DFT results

scandium yttrium nitride ScYN2 [P4/nmm] by rSCAN (remark: doubtful) => mean electron effective mass 0.23 electron masses